Simulation summary

| Compound | Method | Result |
|---|---|---|
| Pd3Rh/Ir(111) slab strained by +1.4% and held at 50 °C | Our DFT code (PBE) | d-band centre (ε_d) -2.28 eV; lowest exchange energy E_ex with the second layer 0.10 eV; energy of CO adsorption -1.94 eV; metal–CO stretching frequency for on-top CO 489 cm-1; ν_C–O (on-top CO) 2019 cm-1 |
| Pt supported on Re-covered Ru(0001) at 220°C under an external strain of −2% | Our DFT code (PBE) | d-band centre (ε_d) -3.11 eV; lowest exchange energy E_ex with the second layer 0.83 eV; energy of CO adsorption -1.21 eV; metal–CO stretching frequency for on-top CO 473 cm-1; ν_C–O (on-top CO) 2065 cm-1 |
| Pd3Ni/Rh/Pt(111) under +2% strain | Our DFT code (PBE) | d-band centre (ε_d) -1.99 eV |
| Pd3Ir on Ir(111) | Our DFT code (PBE) | d-band centre (ε_d) -2.41 eV |
| Rh3Au/Ir(111) slab strained by +1.5% and held at 120 °C | VASP (RPBE) | d-band centre (ε_d) -1.61 eV; lowest exchange energy E_ex with the second layer 0.23 eV; energy of CO adsorption -1.52 eV; ν_C–O (on-top CO) 2031 cm-1 |
| Re(0001)-supported Au3Pd at a temperature of 0 °C | RPBE | d-band centre (ε_d) -3.82 eV; lowest exchange energy E_ex with the second layer 0.53 eV; energy of CO adsorption -0.743 eV |
| Pd3Rh/Rh/Pt(111) | Our DFT code (PBE) | d-band centre (ε_d) -2.11 eV |
| Pt3Rh/Pd(111) at −1% strain | Our DFT code (PBE) | d-band centre (ε_d) -2.23 eV; lowest exchange energy E_ex with the second layer -0.19 eV; OH adsorption energy relative to the scaling line 0.14 eV; η_ORR 1.03 V; HER overpotential 0.39 V |
| Pd on Ir(111) | VASP (RPBE) | d-band centre (ε_d) -2.02 eV; lowest exchange energy E_ex with the second layer 0.57 eV; η_ORR 0.709 V |
| Ir/Re(0001) at +1.5% strain, 180 °C | Our DFT code (PBE) | d-band centre (ε_d) -2.17 eV; lowest exchange energy E_ex with the second layer 0.30 eV; energy of CO adsorption -1.79 eV; metal–CO stretching frequency for on-top CO 475 cm-1; ν_C–O (on-top CO) 2029 cm-1 |
| Rh3Ni/Rh(111) at −1% strain | Our DFT code (PBE) | d-band centre (ε_d) -1.91 eV; lowest exchange energy E_ex with the second layer -0.14 eV; η_ORR 1.41 V; HER overpotential 0.37 V |
| Pt/Re/Os(0001) at 200 °C | VASP (RPBE) | d-band centre (ε_d) -2.74 eV; lowest exchange energy E_ex with the second layer 1.14 eV; ν_C–O (on-top CO) 2065 cm-1; desorption temperature T_des 272 K |
| Rh supported on Ru-covered Ir(111) at 50°C under an external strain of −1% | RPBE | d-band centre (ε_d) -1.83 eV; lowest exchange energy E_ex with the second layer 0.43 eV; energy of CO adsorption -1.46 eV |
| Au/Ir/Pd(111) under −0.3% strain | Our DFT code (PBE) | d-band centre (ε_d) -3.80 eV; lowest exchange energy E_ex with the second layer 0.41 eV; η_ORR 0.680 V; electrode potential for dissolution 1.59 V |
| Pt/Pd/Rh(111) under −1% strain | RPBE | d-band centre (ε_d) -2.23 eV; lowest exchange energy E_ex with the second layer -0.01 eV; OH adsorption energy relative to the scaling line 0.22 eV |
| Rh3Ag/Ir(111) at +1.5% strain, 200 °C | Our DFT code (PBE) | d-band centre (ε_d) -1.79 eV; lowest exchange energy E_ex with the second layer 0.25 eV; ν_C–O (on-top CO) 2011 cm-1; desorption temperature T_des 578 K; fractional coverage of CO 0.52 ML |